DFT results

| compound | space group | method | remark | excess enthalpy over a mechanical mixture of P-4m2 SrLiCuO2 and P-4m2 SrLiAgO2 [meV atom⁻¹] |
|---|---|---|---|---|
| monoclinic Ag3CuLi4O8Sr4 | Pm | HSE06 | doubtful: the cell and its end members may not have kept one structure | -4.985 |
| monoclinic AgCu3Li4O8Sr4 | Pm | HSE06 | - | -5.691 |